Computed values

transition-state theory on rev-vdW-DF2//r2SCAN+rVV10 gives the etch step Cl2(g) → Cl (held as an anion, near the surface but with no covalent bond to it) + Cl (on the site's own Si and its neighbour Si), with the surface's Si-Si (the named bond) parted (the first reaction of Cl2 near the Si-Si dimer bond of (*Ge)(*Si)(*SiCl)SiCl; Ge in place of one of the site's Si neighbours) on Si(100)(2×1)-Cl, one Cl atop each dimer atom (1.18 nm² cell) (remark: r2SCAN+rVV10 missed its lab check on barriers; another bond may react more easily) a log10 of the reaction rate per free site (s⁻¹) from the gas at 1 Torr and 25 °C of -4.8, a log10 of the reaction rate per free site (s⁻¹) from the gas at 1 Torr and 250 °C of -1.7, a log10 of the reaction rate per free site (s⁻¹) from the gas at 1 Torr and 600 °C of 0.1, a log10 of the rate coefficient in s⁻¹ for crossing the activation barrier from the adsorbed state, 25 °C of 2.4 and a log10 of the rate coefficient in s⁻¹ for crossing the activation barrier from the adsorbed state, 250 °C of 6.3.

transition-state theory on rev-vdW-DF2//r2SCAN+rVV10 gives the reaction O-HfCl3* + N2H4 → O-HfCl2(NHNH2)* + HCl (co-reactant's ligand exchange; following O-H* + HfCl4 → O-HfCl3* + HCl; the grafted Hf is bonded to one O and one OH of the surface) on hydroxylated α-cristobalite SiO₂(101) with 4.9 single silanols per nm² (1.63 nm² cell) (remark: r2SCAN+rVV10 missed its lab check on barriers; the products lie above the transition state; the saddle may be that of another motion) a log10 of the reaction rate per free site in s⁻¹ from the gas at 1 Torr and 300 °C of 1.0, a log10 of the reaction rate per free site in s⁻¹ from the gas at 1 Torr and 400 °C of 1.1, a lg(k/s⁻¹), adsorbed state → TS, at 100 °C of -3.9, a lg(k/s⁻¹), adsorbed state → TS, at 200 °C of -0.2, a lg(k/s⁻¹), adsorbed state → TS, at 300 °C of 2.2 and a lg(k/s⁻¹), adsorbed state → TS, at 400 °C of 4.0.